First-principles data

* Sr2FeTiO6 (space group P4/mmm): r2SCAN+U bulk modulus B 176 GPa
* Al2TeS4 (space group I4/m): r2SCAN meta-GGA energy offset between the first and second valence bands 1.15 eV
* SrPd2Pt (space group R-3m): r2SCAN meta-GGA hyperbolic bandwidth 0.00 eV, average interband contribution to Im(ε) in the 800–2500 nm range 40
* Ca3Co2Ge4 (space group C2/m): r2SCAN meta-GGA ħω_p 1.82 eV, Fermi-surface rms average of v_F 2.29 ×10⁵ m/s, figure of merit ρ_0λ 37.1 ×10⁻¹⁶ Ω m², plasma frequency along the direction where it is lowest 1.53 eV, largest principal plasma frequency 2.09 eV, ρλ product along the best axis 28.3 ×10⁻¹⁶ Ω m²
* CsLi2CeBr6 (space group R-3): r2SCAN+U computed lowest direct bandgap 2.15 eV
* Ba2PbUO6 (space group Fm-3m): r2SCAN meta-GGA highest ν_NQR(O) 0.164 MHz
* RaCrN2 (space group Cmce): r2SCAN meta-GGA average volume per atom 17.2 Å³/atom
* RbBiHgF6 (space group P312): r2SCAN meta-GGA mean atoms-in-molecules (AIM) basin volume for Rb 28.4 Å3, mean atoms-in-molecules (AIM) basin volume for Bi 18.3 Å3, mean atoms-in-molecules (AIM) basin volume for Hg 19.5 Å3, mean atoms-in-molecules (AIM) basin volume for F 18.4 Å3
* Cs3LaAc2Te6 (space group C2/m): r2SCAN+rVV10 electron effective mass m_e* at 2° from the (001) normal 0.62 m_e, electron mass transverse to that direction 0.48 m_e
* V2Co3Si (space group P63/mmc): r2SCAN meta-GGA interband ε_2 at 0.5 eV 70, interband ε_2 at 0.75 eV 45, interband ε_2 at 1 eV 45, interband ε_2 at 1.25 eV 39, interband ε_2 at 1.5 eV 34, interband ε_2 at 2 eV 28
* FeRh2Pt8 (space group C2/m): r2SCAN meta-GGA stiffness coefficient c44 120 GPa, stiffness coefficient c55 72.0 GPa, stiffness coefficient c66 125 GPa, stiffness coefficient c15 -15.0 GPa, stiffness coefficient c25 -1.0 GPa, stiffness coefficient c35 14.9 GPa
* SrPdGa2Si (space group Imm2): r2SCAN meta-GGA Pd 4d electron count per atom (filled states) 9.3, centre of gravity of the occupied Pd 4d states with respect to the Fermi energy -3.30 eV, Ga 4s electron count per atom (filled states) 1.1, centre of gravity of the occupied Ga 4s states with respect to the Fermi energy -6.91 eV, Ga 4p electron count per atom (filled states) 2.4, centre of gravity of the occupied Ga 4p states with respect to the Fermi energy -3.31 eV